DFT results

| compound | space group | method | minimum Ni–O interatomic distance [Å] | minimum Pa–O interatomic distance [Å] | minimum Ba–O interatomic distance [Å] |
|---|---|---|---|---|---|
| Ba2NiO6Pa | Fm-3m, #225 | r2SCAN+U | 2.03 | 2.15 | 2.95 |